Simulation summary

According to PET-OMat-S (machine-learned potential), La2Ni3MnGa4 (P-4m2) has a ΔHf of -0.5 eV per atom.